With r²SCAN+rVV10, we obtain for a surface Ti atom (bonded to 9 Ti, and to O of the adsorbate; level with the adsorbate-free surface's top heavy atom) beside reacted iPrOH (split into C3H7O (on Ti) and H (on Ti)) on Ti(0001) (clean surface) (coverage 0.84 per nm²) (remark: other products may be lower) a Ti-Ti bond length (min) of 2.77 Å, a max. Ti-Ti bond distance of 2.97 Å and a substrate–adsorbate bond distance d(Ti–O) of 2.00 Å.